First-principles data

Task: estimate the r²SCAN+U result for cubic cerium uranium oxide Ce2U2O7 (space group No. 227).
Answer: site-projected magnetic moment of Ce 0.94 Bohr magnetons and site-projected magnetic moment of U 1.64 Bohr magnetons